DFT results

Q: What does PBEsol give for La substituting for Ba in BaPtBi3 [P1] (1 in 6)?
A: The density of states within about 0.4 eV of the Fermi energy is 0.484 states/eV per atom.

Task: estimate the HSE06 result for a neutral Br interstitial in Rb2TiBr6 [Fm-3m] (36-atom cell) (remark: doubtful).
Answer: calculated widest gap in the density of states around EF 1.430 eV, total magnetic moment per cell 1 μB and maximum site-projected spin moment 0.355 μB

Q: What does PBEsol+DMFT give for Pd substituting for Mg (site 1 of 2) in Mg2SiO4 [P-3m1] (1 in 8)?
A: The largest screened d-shell local moment in the paramagnetic phase is 1.748 μB and the largest instantaneous d-electron local moment is 1.809 μB.

Q: What does PBEsol give for the (11-20) surface of Ta4GaAlC2 [P-6m2] (6.2 Å film)?
A: The density of states within about 0.2 eV of the Fermi energy is 0.613 states/eV per atom.

Task: estimate the DD-r2SCANH result for As-site Sn in Na3AlAs2 [Ibam, #72] (sublattice concentration 1/16).
Answer: calculated highest occupied to lowest unoccupied eigenvalue gap 1.104 eV, total magnetic moment per cell 1 μB and maximum site-projected spin moment 0.289 μB

Q: What does AM05 give for a neutral Sn vacancy in Sc3Ir2NiSn3 [P31m] (27-atom cell)?
A: The density of states within about 0.4 eV of the Fermi energy is 0.491 states/eV per atom.

Q: What does PET-MAD-S 1.6+D3(BJ) (machine-learned potential) give for MgHg4Se5 [I-4m2]?
A: The frequency of the lowest Γ-point optical mode (negative values denote imaginary frequencies) is 17.21 cm⁻¹.

Task: estimate the PBEsol+D3(BJ) result for a neutral H monovacancy (next to 1 S) in Cs2H2SSe [P1, #1] (36-atom simulation cell) (remark: doubtful: differences from other cells or methods may come from unequal k-meshes, smearings or other settings).
Answer: maximum site-projected spin moment 0.466 μB

Q: What does PET-OMat-S (machine-learned potential) give for FeCo4Pd2Pt3 [Pmm2, #25]?
A: The polycrystalline transverse sound velocity is 2.568 km/s and the elastic Debye temperature θD is 356.7 K.

Q: What does vdW-DF-cx give for beta-PtAl?
A: The density of states within about 0.2 eV of the Fermi energy is 0.338 states/eV per atom and the average electron speed at the Fermi level is 9.224 10⁵ m/s.

Task: estimate the HSE06 result for Sr4Ti2MoRuO12 [I4/mmm, #139].
Answer: elastic Debye temperature θD 613.3 K

Task: estimate the optB86b-vdW result for As-site Ga in CaNi2SiAs [I4mm, #107] (sublattice concentration 1/5).
Answer: density of states within about 0.4 eV of the Fermi energy 0.604 states/eV per atom

Task: estimate the HSEsol result for LaFeSi [P4/nmm, #129].
Answer: calculated energy gap 0.00 eV

Q: What does rVV10 give for Co-site Fe in CoTe (cobalt monotelluride) [P4/nmm, #129] (sublattice concentration 1/16)?
A: The substitution energy is 0.06 eV.

Task: estimate the r2SCAN+rVV10 result for Ge-site Be in chalcopyrite zinc germanium diphosphide (sublattice concentration 1/10).
Answer: calculated widest gap in the density of states around EF 1.355 eV and calculated highest occupied to lowest unoccupied eigenvalue gap 0.000 eV
When undoped ZnGeP2 (I-42d) is measured, the band gap is 2.2 eV.

Task: estimate the HSE06 result for a (10-10) film of Fe3Ga (about 13 Å thick, with Ni for the outermost Fe).
Answer: density of states within about 0.2 eV of the Fermi energy 0.324 states/eV per atom, spin polarization ratio near the Fermi energy -18.68 % and maximum site-projected spin moment 3.043 μB